Calculated properties

PBEsol ΔSCF on r2SCAN+rVV10 geometries run on clean RuAl(110), C atom (bonded to N and 2 C; C-N 1.35 Å, C-C 1.41 to 1.43 Å) of intact adsorbed benzotriazole, adsorbed at an areal density of 1.00/nm² (remark: its lab check passed, but had no case like this) finished: C 1s core-electron binding energy (CEBE) from E_F on a scale anchored to one measured line = 285.53 eV
CCSD(T)//ωB97X-D3(BJ) run on gas-phase dissociative electron attachment e⁻ + TiCl(OMe)2 → TiCl(OMe)⁻ + OCH3 (remark: not checked against measurements) finished: thermochemical onset at 0 K = 3.90 eV